DFT results

Formula	Case	Theory	Remark	Se–H bond length [Å]	Smallest r(Se–Zr) to a substrate atom [Å]	d_max(Se–Zr_surf) [Å]	Vertical offset Δz from the highest non-H atom of the pre-adsorption surface [Å]
clean (1̄11) face of ZrO₂ in the monoclinic phase	Se atom (in HSe; bonded to H, and to 2 Zr of the surface) of reacted H2Se (split into HSe (on Zr) and H (on O)), coverage 0.75 per nm²	r²SCAN+rVV10	other products may be lower	1.47	2.91	2.99	1.2